Calculated properties

## Y6ZnTe3S2 (C2/m), P substituting for Te (site 1 of 2), 1 in 9
r2SCAN+SOC results
DOS near E$_{F}$ (about ±0.4 eV): 0.381 states/eV per atom

## Ca$_{3}$PdAl$_{3}$Ge$_{2}$ (P31m)
SG4 results
DOS near E$_{F}$ (about ±0.4 eV): 0.376 states/eV per atom

## CsCuF3 (P4/mbm), (100) surface, 12.9 Å film
r2SCAN+rVV10 results
highest spin moment of any atom: 0.774 Bohr magnetons

## PtCuAl, (110)-oriented slab, about 8 Å thick
hybrid DFT (HSE06) results
DOS near E$_{F}$ (about ±0.2 eV): 0.267 states/eV per atom